DFT results

| crystal | system | method | remark | core-level O 1s binding-energy shift (relative to its element's mean in the defect-free film) [eV] |
|---|---|---|---|---|
| amorphous InGaZnO4 | O atom (neighbours Ga at 1.90 Å (which has 4 O), Zn at 1.92 Å (4 O), Zn at 1.96 Å (4 O), In at 2.62 Å (5 O); 2.5 Å from the defect) at interstitial H (charge -1; as H on metal; nearest metals Zn at 1.7 Å, Ga at 1.7 Å, Zn at 2.7 Å, Ga at 3.2 Å and Ga at 3.2 Å) | LAK ΔSCF on r²SCAN geometries | not checked against measurements; a learned potential made the glass; usually not the lowest form at this charge; without the cell's charged background, about 0.2 eV higher per unit of positive charge | -0.29 |